Hole self-trapping in corundum (alumina) was studied in r2SCAN, where its trapping energy equals 0.81 eV, its energy level above the valence band maximum equals 2.37 eV, its strain energy of the distorted lattice equals 1.56 eV and its hopping energy barrier E_hop equals 0.05 eV. Within r2SCAN, Al on Hf's site next to Al on Hf's site in monoclinic HfO2 [P21/c] is found to have a binding energy E_b (positive if bound) for (Al(Hf)-Al(Hf))⁰ formed from Al(Hf)⁰ + Al(Hf)⁰ of 1.46 eV and a binding energy E_b (positive if bound) for (Al(Hf)-Al(Hf))⁻² formed from Al(Hf)⁻¹ + Al(Hf)⁻¹ of -0.03 eV. A disordered solid solution of Mg0.125Zn0.875GeAs2 [I-42d, tetragonal] was studied in r2SCAN, where its cell volume per atom equals 22.8 Å3/atom. Within HSE06, the Se(Ge) defect in K4GeSe4 [P-43n, cubic] (site 2a at 0 0 0) is found to have a (+1/0) charge transition level above the VBM of 0.89 eV, a (+1/0) charge transition level below the CBM of 2.34 eV, a (0/-1) charge transition level above the VBM of 2.40 eV, a (0/-1) charge transition level below the CBM of 0.83 eV, a (-1/-2) charge transition level above the VBM of 2.63 eV and a (-1/-2) charge transition level below the CBM of 0.61 eV. A (110) slab of kesterite Cu2BeSnSe4 (half a plane of Se termination above Se and CuSn, from the bulk band edges) was studied in HSE06, where its IP equals 5.64 eV. Within HSE06, the N(Te) defect in AgCuZnSiTe4 [I-4, tetragonal] is found to have a (0/-1) charge transition level above the VBM of 0.04 eV and a (0/-1) charge transition level below the CBM of 0.94 eV. The V(Se) defect in CuBSe2 [Pna21, orthorhombic] (site 4a at 0.11 0.14 0.61, in the growth that favours it most) was studied in r²SCAN with HSE06 band edges (remark: further charges may be stable), where its charge-state +2 formation energy (E_F at the VB maximum) equals 1.62 eV, its charge-state +1 formation energy (E_F at the VB maximum) equals 2.31 eV, its charge-state 0 formation energy (E_F at the VB maximum) equals 2.15 eV, its charge-state -1 formation energy (E_F at the VB maximum) equals 3.39 eV and its charge-state -2 formation energy (E_F at the VB maximum) equals 4.24 eV. Within HSE06, a (10-12) slab of MgBe2N2 [P-3m1, trigonal] (half a plane of Mg termination above Be, from the bulk band edges) is found to have an EA of -1.43 eV. Within r2SCAN, the (001) surface of Ir4Si5 [P21/m] (ending in half a plane of Si over Si and 2 Ir) is found to have an electron work function of 4.82 eV. A (110) slab of MnCo [Pm-3m, cubic] (MnCo termination above MnCo) was studied in r2SCAN, where its electron work function equals 4.35 eV. Within r²SCAN with HSE06 band edges, the Na(i) defect in tungsten trioxide [P21/c, monoclinic] (in the growth that favours it most) is found to have a charge-state +1 formation energy (E_F at the VB maximum) of -2.72 eV and a charge-state 0 formation energy (E_F at the VB maximum) of 0.35 eV. Within r2SCAN, a (102) slab of famatinite-type Cu3AsSe4 (Cu3AsSe4 termination above Cu3AsSe4) is found to have an E_surf of 0.29 J m⁻². Within r²SCAN with HSE06 band edges, the V(N) defect in Zr3O3N2 [Cmcm, orthorhombic] is found to have a number of unpaired electrons in the +3 charge state of 0.00, a number of unpaired electrons in the +2 charge state of 1 and a number of unpaired electrons in the +1 charge state of 0.00. The P(Al) defect in GaAl3P4 [P-43m, cubic] was studied in r²SCAN with HSE06 band edges, where its number of unpaired electrons in the +2 charge state equals 0.00, its number of unpaired electrons in the +1 charge state equals 1, its number of unpaired electrons in the 0 charge state equals 0.00 and its number of unpaired electrons in the -1 charge state equals 1. The V(C) defect in silicon carbide [P3m1, trigonal] (site 1c at 2/3 1/3 0.95) was studied in r²SCAN with HSE06 band edges, where its number of unpaired electrons in the +2 charge state equals 0.00, its number of unpaired electrons in the +1 charge state equals 1 and its number of unpaired electrons in the 0 charge state equals 0.00. Within r2SCAN, a (111) slab of coldwellite (Pd3Ag2S) (S (out of Pd3S) termination above 3 Pd) is found to have an electron work function of 5.29 eV.